Computed values

Calculations on Sr3Hf3HO8 (I4/mcm) (middle pair) with DFT-PBEsol (remark: doubtful: the cell's symmetry or starting geometry may have kept it from a lower structure) yield a pair binding energy (negative = bound) of -0.467 eV.
Calculations on K9Ba9Sb8Te (R3m) (close pair) with DFT-r2SCAN (remark: doubtful) yield a pair binding energy (negative = bound) of 0.122 eV.
With DFT-PBEsol, we obtain for Zn2Au10Ga9Sb9 (P31m) (close pair) (remark: doubtful: the reference from which the result counts may be unsound) a pair binding energy (negative = bound) of -0.097 eV.
Calculations on LuCd8S9 (Cm) (middle pair) with DFT-PBEsol (remark: doubtful) yield a pair binding energy (negative = bound) of 0.321 eV.
Calculations on Cs4Tl2Rh2BrCl11 (Pm) (close pair) with TM (remark: doubtful: it includes the strain energy of another functional's geometry) yield a pair binding energy (negative = bound) of -0.002 eV.
Calculations on Pb8Sn4S9BrSe2 (P1) (middle pair) with rVV10 (remark: doubtful: a label or description may not fit the structure that was computed) yield a pair binding energy (negative = bound) of 0.545 eV.
With r2SCAN-L, we obtain for Ta5CdS12 (P31m) (middle pair) (remark: doubtful: it includes the strain energy of another functional's geometry) a pair binding energy (negative = bound) of -1.016 eV.
Calculations on In7FeP8 (Fmm2) (close pair) with HSE12 (remark: doubtful: it includes the strain energy of another functional's geometry) yield a pair binding energy (negative = bound) of 4.352 eV.
With LC-ωPBE, we obtain for In2Ta2CO7 (P1) (far pair) (remark: doubtful: it includes the strain energy of another functional's geometry) a pair binding energy (negative = bound) of -0.205 eV.
Calculations on Cd3Hg2ZnSbSe5 (P1) (middle pair) with MACE-MPA-0 (machine-learned potential) yield a pair binding energy (negative = bound) of 0.076 eV.
With DFT-PBEsol, we obtain for Mn7FeAl8 (Cmmm) (middle pair) (remark: doubtful: the cells may differ in a second way, such as a distortion that only some of them made, so their differences needn't come from the stated change) a pair binding energy (negative = bound) of 0.104 eV.
With DFT-PBEsol, we obtain for La2Ti13Se12 (P1) (close pair) (remark: doubtful: the reference from which the result counts may be unsound) a pair binding energy (negative = bound) of 0.050 eV.
With DFT-HSE06, we obtain for Mg3Ti5BiO15 (P1) (middle pair) (remark: doubtful: the cell, or its vacuum, may be too small for this result) a pair binding energy (negative = bound) of -0.505 eV.
With r2SCAN+rVV10, we obtain for Zn4NiP7 (P1) (far pair) (remark: doubtful: the reference from which the result counts may be unsound) a pair binding energy (negative = bound) of -1.251 eV.
With DFT-HSE06, we obtain for Ca3Mg3Pd5AuGa6 (P31m) (middle pair) (remark: doubtful: it includes the strain energy of another functional's geometry) a pair binding energy (negative = bound) of 0.067 eV.
Calculations on Cr16Si2Al9 (Imm2) (middle pair) with PET-MAD-S 1.6 (machine-learned potential) yield a pair binding energy (negative = bound) of -0.041 eV.
With HSEsol+SOC, we obtain for Ru2Al11Pb (Imm2) (close pair) (remark: doubtful: it includes the strain energy of another functional's geometry) a pair binding energy (negative = bound) of 0.310 eV.
With MACE-MPA-0 (machine-learned potential), we obtain for Zr4Ti7VMo4 (I4mm) (close pair) (remark: doubtful) a pair binding energy (negative = bound) of 0.001 eV.
Calculations on Ga12Al4AsN13P2 (P3m1) (far pair) with DFT-HSE06 (remark: doubtful: it includes the strain energy of another functional's geometry) yield a pair binding energy (negative = bound) of -1.372 eV.
Calculations on Ca4LaY3Te7S (Cm) (far pair) with PET-OMAD-S (machine-learned potential) yield a pair binding energy (negative = bound) of 0.155 eV.
With r2SCAN+rVV10, we obtain for CoSi31 (P1) (far pair) (remark: doubtful: it includes the strain energy of another functional's geometry) a pair binding energy (negative = bound) of 0.259 eV.
With DFT (LDA), we obtain for In8P2SnAs5 (P2) (close pair) (remark: doubtful: it includes the strain energy of another functional's geometry) a pair binding energy (negative = bound) of -0.277 eV.
Calculations on AlZn5SeTe5 (P1) (far pair) with DFT-HSE06 (remark: doubtful: it includes the strain energy of another functional's geometry) yield a pair binding energy (negative = bound) of 0.130 eV.
With HISS, we obtain for Nb5PdSe8 (Pm) (far pair) (remark: doubtful: it includes the strain energy of another functional's geometry) a pair binding energy (negative = bound) of 0.071 eV.